Calculations on ZrRh (Cmmm) with r2SCAN meta-GGA (remark: doubtful: it includes the strain energy of another functional's geometry) yield an E_f of -0.81 eV per atom.
Calculations on MnCoFe2Al8 (P4/mmm) (superlattice with 1/1 periodicity) with DFT (PBEsol) yield an E_f of -0.36 eV per atom.